Task: estimate the detailed balance with unit sticking on RPBE//rev-vdW-DF2 result for adsorbed AlClF<sub>2</sub> on Al-terminated Al<sub>3</sub>Ta(110) (remark: the same calculation in rev-vdW-DF2 missed its lab check on binding energies).
Answer: log10 of the desorption rate constant in s⁻¹ (200 °C) -0.7, log10 of the desorption rate constant in s⁻¹ (300 °C) 2.4 and log10 of the desorption rate constant in s⁻¹ (400 °C) 4.5

Task: estimate the detailed balance with unit sticking on r2SCAN+rVV10//rev-vdW-DF2 result for HCN adsorbed on Co(0001) (remark: the same calculation in rev-vdW-DF2 missed its lab check on binding energies).
Answer: log10 of the desorption rate constant in s⁻¹ (200 °C) -4.9, log10 of the desorption rate constant in s⁻¹ (300 °C) -1.1 and log10 of the desorption rate constant in s⁻¹ (400 °C) 1.5

Q: What does detailed balance with unit sticking on r2SCAN+rVV10//rev-vdW-DF2 give for Ru(chd)(CO)3 adsorbed on Ru(10-15) (chd: 1,3-cyclohexadiene) (remark: the same calculation in rev-vdW-DF2 missed its lab check on binding energies; some starts fell apart, so it may be short-lived)?
A: The log10 of the desorption rate constant in s⁻¹ (200 °C) is -29.6, the log10 of the desorption rate constant in s⁻¹ (300 °C) is -20.7 and the log10 of the desorption rate constant in s⁻¹ (400 °C) is -14.6.

Q: What does detailed balance with unit sticking on optB88-vdW//rev-vdW-DF2 give for SiH<sub>2</sub>I<sub>2</sub>(ads) on Si-terminated TiSi<sub>2</sub>(111), C54 phase (remark: the same calculation in rev-vdW-DF2 missed its lab check on binding energies; a pose with a barely broken bond is lower; some starts fell apart, so it may be short-lived)?
A: The log10 of the desorption rate constant in s⁻¹ (200 °C) is 11.2, the log10 of the desorption rate constant in s⁻¹ (300 °C) is 12.1 and the log10 of the desorption rate constant in s⁻¹ (400 °C) is 12.6.

Q: What does detailed balance with unit sticking on r2SCAN+rVV10//rev-vdW-DF2 give for HCOOH adsorbed on Ir(211) (remark: the same calculation in rev-vdW-DF2 missed its lab check on binding energies)?
A: The log10 of the desorption rate constant in s⁻¹ (200 °C) is 2.7, the log10 of the desorption rate constant in s⁻¹ (300 °C) is 5.0 and the log10 of the desorption rate constant in s⁻¹ (400 °C) is 6.7.

Task: estimate the detailed balance with unit sticking on optB88-vdW//rev-vdW-DF2 result for surface-bound SiCl<sub>2</sub> on (10-11)-oriented hexagonal MoSi<sub>2</sub> with silicon termination (remark: the same calculation in rev-vdW-DF2 missed its lab check on binding energies; some starts fell apart, so it may be short-lived).
Answer: log10 of the desorption rate constant in s⁻¹ (200 °C) -7.3, log10 of the desorption rate constant in s⁻¹ (300 °C) -3.1 and log10 of the desorption rate constant in s⁻¹ (400 °C) -0.1

Q: What does detailed balance with unit sticking on optB88-vdW//rev-vdW-DF2 give for SiH4 adsorbed on Ni/Si-terminated NiSi(111) (remark: the same calculation in rev-vdW-DF2 missed its lab check on binding energies)?
A: The log10 of the desorption rate constant in s⁻¹ (200 °C) is 10.9, the log10 of the desorption rate constant in s⁻¹ (300 °C) is 11.3 and the log10 of the desorption rate constant in s⁻¹ (400 °C) is 11.5.

Task: estimate the detailed balance with unit sticking on rev-vdW-DF2 result for Ru(Me-amd)2(CO)2 adsorbed on Ru/Si-terminated CsCl-type RuSi(110) (Me-amd: N,N'-dimethylacetamidinate) (remark: this method missed its lab check on binding energies).
Answer: log10 of the desorption rate constant in s⁻¹ (200 °C) 9.4, log10 of the desorption rate constant in s⁻¹ (300 °C) 11.3 and log10 of the desorption rate constant in s⁻¹ (400 °C) 12.5

Task: estimate the detailed balance with unit sticking on optB88-vdW//rev-vdW-DF2 result for Al(N(CH3)2)2Cl adsorbed on Al-terminated θ-CuAl2(001) (remark: the same calculation in rev-vdW-DF2 missed its lab check on binding energies).
Answer: log10 of the desorption rate constant in s⁻¹ (200 °C) -10.0, log10 of the desorption rate constant in s⁻¹ (300 °C) -4.8 and log10 of the desorption rate constant in s⁻¹ (400 °C) -1.2

Q: What does detailed balance with unit sticking on optB88-vdW//rev-vdW-DF2 give for NO on the N/Ti-terminated (100) surface of TiN (remark: the same calculation in rev-vdW-DF2 missed its lab check on binding energies)?
A: The log10 of the desorption rate constant in s⁻¹ (200 °C) is -3.8, the log10 of the desorption rate constant in s⁻¹ (300 °C) is -0.2 and the log10 of the desorption rate constant in s⁻¹ (400 °C) is 2.3.

Task: estimate the detailed balance with unit sticking on rev-vdW-DF2 result for SiH3N(CH3)2 adsorbed on W(110) (remark: this method missed its lab check on binding energies).
Answer: log10 of the desorption rate constant in s⁻¹ (200 °C) -15.5, log10 of the desorption rate constant in s⁻¹ (300 °C) -9.5 and log10 of the desorption rate constant in s⁻¹ (400 °C) -5.3

Q: What does detailed balance with unit sticking on optB88-vdW//rev-vdW-DF2 give for WOCl<sub>2</sub>* on Si-terminated t-WSi<sub>2</sub>(112) (remark: the same calculation in rev-vdW-DF2 missed its lab check on binding energies; some starts fell apart, so it may be short-lived)?
A: The log10 of the desorption rate constant in s⁻¹ (200 °C) is -22.6, the log10 of the desorption rate constant in s⁻¹ (300 °C) is -15.4 and the log10 of the desorption rate constant in s⁻¹ (400 °C) is -10.4.